{"compound": "Ag4CdSi2S7", "space_group": "Cc", "system": "P on Si's site, site 4a at 0.14 0.19 0.72", "method": "r2SCAN with HSE06 band edges", "spectral width of the emission at T = 300 K (h⁺ capture, initial q = 0) [eV]": 0.47}
{"compound": "UO2(SeO3)", "space_group": "P2_1/m", "system": "(101)-oriented surface, outermost layer 2 O, subsurface 2 O and O", "method": "r2SCAN+rVV10", "occupied surface-state level above the bulk VBM [eV]": 0.12, "isotropic surface stress f (tensile positive) [N/m]": 0.4}
{"compound": "Cd4BeS5 (cadmium beryllium sulfide)", "space_group": "I-4", "system": "substitutional Li on the Cd site (LiCd), optimal growth conditions for forming the defect", "method": "r2SCAN with HSE06 band edges", "remark": "further charges may be stable", "formation energy (EF = Eg/2) [eV]": 0.24}
{"compound": "BiCoSeO6(10-10) surface", "space_group": "P-31c", "system": "outermost layer Co (out of CoSe), subsurface half a layer of O, half a layer of O, Se (out of CoSe) and Bi2O4, from the bulk band edges", "method": "HSE06 hybrid DFT", "ionisation energy [eV]": 7.09}
{"compound": "MgO (magnesium oxide)", "system": "vacancy-Ti pair (VO–TiMg)", "method": "PBE0", "complex binding energy for (Ti_Mg–V_O)[3+] from Ti_Mg[2+] + V_O[+] (energy cost of separating the pair) [eV]": -0.94, "complex binding energy for (Ti_Mg–V_O)[2+] from Ti_Mg[+] + V_O[+] (energy cost of separating the pair) [eV]": -0.37, "complex binding energy for (Ti_Mg–V_O)[+] from Ti_Mg[+] + V_O[0] (energy cost of separating the pair) [eV]": 0.25, "complex binding energy for (Ti_Mg–V_O)[0] from Ti_Mg[0] + V_O[0] (energy cost of separating the pair) [eV]": 0.59}
{"compound": "BaAl2(P2O7)2", "space_group": "P-1", "system": "substitutional N on the O site (NO), 2i position, fractional coordinates 0.32, 0.37, 0.24", "method": "HSE06 hybrid DFT", "E(−/0) - E_VBM [eV]": 3.12, "E_CBM - E(−/0) [eV]": 4.35}
{"compound": "Sr3TeS2", "space_group": "Immm", "system": "substitutional N on the Te site (NTe)", "method": "r2SCAN+rVV10 with HSE06 band edges", "emission FWHM at 300 K for electron capture in charge state 0 [eV]": 0.48}
{"compound": "Ag3InAl2Se6", "space_group": "I-4", "system": "(110) surface, ending in 3 Se over Ag3In2Al, from the bulk band edges", "method": "HSE06 hybrid DFT", "ionisation energy [eV]": 6.24}